Formula, Space group, Case, Theory, Remark, Result
cubic BN, -, "H_i defect, charge -1, C3v symmetry, local vibrational mode: the highest of 2, mainly a stretch of B-H", DFT (r2SCAN), -, kinetic energy distribution (KED) fraction for the H atom in the defect 0.96; fraction of the mode's kinetic energy on a B atom 1.18 Å from the defect's H atom 0.03; tilt of the defect H atom's oscillation direction away from ⟨111⟩ 0 deg
4H-SiC, P63mc, "interstitial Si, 4H polytype, charge 0, Cs symmetry, local vibrational mode: the 2nd highest of 4 found about its light atoms, mainly a stretch of Si-Si, in a phonon gap", DFT (r2SCAN), further local modes may be missing, proportion of the vibrational mode's kinetic energy localised on one silicon atom 2.14 Å from the defect's silicon 0.23; kinetic energy distribution (KED) fraction for the Si atom in the defect 0.14; kinetic energy fraction of the mode localized on the larger contributor of the 2 C neighbors at 2.03 Å from the defect Si 0.10; lower of the kinetic energy distribution (KED) fractions for the 2 carbon atoms 2.03 Å from the defect's silicon 0.09; fraction of the mode's kinetic energy on a nearby C atom 0.06
β-Si3N4, P63/m, "C on Si's site next to interstitial H, charge +1, C1 symmetry, local vibrational mode: the 3rd highest of 5, shared by the defect's C and H", DFT (r2SCAN), -, kinetic energy distribution (KED) fraction for the H atom in the defect 0.39; kinetic energy distribution (KED) fraction for the C atom in the defect 0.25; fraction of the mode's kinetic energy on one N atom 1.00 Å from the defect H atom 0.14; fraction of the mode's kinetic energy on one N atom 1.40 Å from the defect C atom 0.05; fraction of the mode's kinetic energy on one N atom 1.41 Å from the defect C atom 0.03; fraction of the mode's kinetic energy on one N atom 1.37 Å from the defect C atom 0.02
diamond cubic Si, "Fd-3m, No. 227", "F_i-C_Si pair, charge +1, C1 but nearly Cs symmetry, local vibrational mode: the highest of 4, mainly a stretch of Si-C", DFT (r2SCAN), -, kinetic energy distribution (KED) fraction for the C atom in the defect 0.80; fraction of the mode's kinetic energy on a Si atom 1.73 Å from the defect's F atom 0.14; tilt of the defect C atom's oscillation direction away from ⟨111⟩ 1 deg
rhombohedral AlLaO3, "R-3c, No. 167", "N_O-Mg_Al pair, charge +3, C1 symmetry, local vibrational mode: the 2nd highest of 2 found about its light atoms, mainly a stretch of O-N", DFT (r2SCAN), "the defect has a further local mode, which wasn't calculated", kinetic energy distribution (KED) fraction for the N atom in the defect 0.57; fraction of the mode's kinetic energy on one O atom 1.37 Å from the defect N atom 0.30; fraction of the mode's kinetic energy on one O atom 1.34 Å from the defect N atom 0.08; polar angle θ of the displacement relative to c (defect N) 82 deg
diamond-cubic Ge, "Fd-3m, No. 227", "C_i defect, at the measured lattice, charge +1, C2v symmetry, local vibrational mode: the highest of 2, mainly a stretch of Ge-C", DFT (r2SCAN), -, kinetic energy distribution (KED) fraction for the C atom in the defect 0.90; fraction of the mode's kinetic energy on a Ge atom 1.85 Å from the defect's C atom 0.10; tilt of the defect C atom's oscillation direction away from ⟨100⟩ 0 deg
monoclinic HfO2, -, "Ti_Hf-N_O pair, charge +3, at a 3-fold site of O, C1 symmetry, local vibrational mode: the only one", DFT (r2SCAN), the structure may be metastable in r2SCAN, kinetic energy distribution (KED) fraction for the N atom in the defect 0.57; fraction of the mode's kinetic energy on one O atom 1.44 Å from the defect N atom 0.24; fraction of the mode's kinetic energy on one O atom 1.45 Å from the defect N atom 0.17
bixbyite In2O3, Ia-3, "interstitial F next to interstitial H, charge 0, C1 symmetry, local vibrational mode: the 4th highest of 6, mostly of atoms other than the defect's H and F", DFT (r2SCAN), -, fraction of the mode's kinetic energy on one O atom 2.44 Å from the defect F atom 0.70; fraction of the mode's kinetic energy on a nearby O atom 0.09; kinetic energy distribution (KED) fraction for the F atom in the defect 0.07
zinc-blende GaP, F-43m, "interstitial H, charge -1, C3v symmetry, local vibrational mode: the highest of 2, mainly a stretch of Ga-H", DFT (r2SCAN), -, kinetic energy distribution (KED) fraction for the H atom in the defect 0.99; tilt of the defect H atom's oscillation direction away from ⟨111⟩ 0 deg
alpha-Al2O3, "R-3c, No. 167", "Va_O-C_Al pair, charge +1, C1 symmetry, local vibrational mode: the highest of 2, mainly a stretch of O-C", DFT (r2SCAN), -, kinetic energy distribution (KED) fraction for the C atom in the defect 0.60; fraction of the mode's kinetic energy on one O atom 1.33 Å from the defect C atom 0.31; fraction of the mode's kinetic energy on one O atom 1.35 Å from the defect C atom 0.06; polar angle θ of the displacement relative to c (defect C) 89 deg
HfSiO4, "I4_1/amd, No. 141", "B_Si defect, charge -1, D2d symmetry, local vibrational mode: the 2nd highest of 3, 2-fold degenerate, in a phonon gap", DFT (r2SCAN), -, "kinetic energy distribution (KED) fraction for the B atom in the defect 0.69; fractional contribution to the mode's kinetic energy from the largest contributor of 4 oxygen atoms 1.51 Å from the defect's boron 0.04; KE(O)/KE(mode) for O at 1.51 Å from defect B (2nd highest ratio of 4 such atoms) 0.04; mode kinetic energy fraction on O at 1.51 Å from the defect B atom (3rd highest value among 4 such neighbors) 0.04; E_kin(atom)/E_kin(mode) for O at 1.51 Å from the defect B (rank 4 of 4 such atoms, largest share first) 0.04"
α-quartz SiO2, -, "Va_Si-F_O pair, charge 0, C1 symmetry, local vibrational mode: the highest of 2, mainly a stretch of O-O, in a phonon gap", DFT (r2SCAN), -, "modal KE fraction (O neighbor, 1.48 Å from defect O) 0.51; kinetic energy distribution (KED) fraction for the O atom in the defect 0.31; fraction of the mode's kinetic energy on a nearby Si atom 0.06; fraction of the mode's kinetic energy on a Si atom 1.68 Å from the defect's O atom 0.04; polar angle θ of the displacement relative to c (defect O) 54 deg"
wurtzite ZnO, "P6_3mc, No. 186", "C_O defect, charge 0, Cs symmetry, local vibrational mode: the only one", DFT (r2SCAN), may lie within the host's longitudinal optical band, kinetic energy distribution (KED) fraction for the C atom in the defect 0.83; kinetic energy fraction of the mode localized on the larger contributor of the 2 Zn neighbors at 1.99 Å from the defect C 0.02; lower of the kinetic energy distribution (KED) fractions for the 2 zinc atoms 1.99 Å from the defect's carbon 0.02; polar angle θ of the displacement relative to c (defect C) 60 deg
wurtzite GaN, P63mc, "B on Ga's site next to Zn on Ga's site, charge -1, C1 symmetry, local vibrational mode: the 8th highest of 8, in a phonon gap", DFT (r2SCAN), -, fraction of the mode's kinetic energy on one N atom 1.60 Å from the defect B atom 0.36; kinetic energy distribution (KED) fraction for the B atom in the defect 0.21; fraction of the mode's kinetic energy on one N atom 1.67 Å from the defect B atom 0.13; fraction of the mode's kinetic energy on one N atom 1.68 Å from the defect B atom 0.07; fraction of the mode's kinetic energy on one N atom 1.70 Å from the defect B atom 0.05; fraction of the mode's kinetic energy on a nearby Zn atom 0.03
HfZrO4, Pc, "Al on Hf's site next to interstitial H, polar orthorhombic phase, Hf and Zr in alternate (001) planes, charge 0, C1 symmetry, local vibrational mode: the 2nd highest of 2, a bend or wag of H across its bond to O", DFT (r2SCAN), -, kinetic energy distribution (KED) fraction for the H atom in the defect 0.94; fraction of the mode's kinetic energy on one O atom 0.98 Å from the defect H atom 0.03
zincblende SiGe, -, "O_i defect, an ordered alloy, charge 0, Cs symmetry, local vibrational mode: the highest of 2, mainly a stretch of Si-O", DFT (r2SCAN), -, kinetic energy distribution (KED) fraction for the O atom in the defect 0.78; fraction of the mode's kinetic energy on a Si atom 1.61 Å from the defect's O atom 0.21; tilt of the defect O atom's oscillation direction away from ⟨111⟩ 5 deg